{"formula": "4H-SiC", "case": "Be–B defect pair (BeSi–BC), 4H polytype, charge 0, spin 1/2, on the hexagonal site of Si and the quasi-cubic site of C, about Cs symmetry, nucleus: Si with 3 C at 1.87 to 1.90 Å and 1 B at 1.96 Å, 1.96 Å from the atom with the most spin, mean of 2 alike", "xc": "hybrid DFT (HSE06)", "remark": "this charge is never the stable one; probably depends on the cell's size; the isotropic part lacks core polarization", "²⁹Si A-tensor principal component of least magnitude [MHz]": -10.5, "intermediate-magnitude principal value of the ²⁹Si hyperfine tensor [MHz]": 10.8, "largest-magnitude principal component of A(²⁹Si) [MHz]": 11.6}